orthorhombic CaScHf2N4(110) slab (space group Imma), 6.9-Å-thick slab by LDA -> N(E) within ~0.2 eV of E_F 0.221 states/eV per atom
Sc6CoNiIn4 (space group I4/mmm) by PBEsol (remark: doubtful) -> largest atomic spin magnetic moment 0.255 μB